First-principles data

hexagonal Pa2ZrN3 (P63/mmc) by r²SCAN → bulk modulus 231 GPa
CaY2O4 (Pnma) by r²SCAN → density 4.85 g/cm³, energy above competing phases 61 meV/atom, cohesive energy 6.71 eV/atom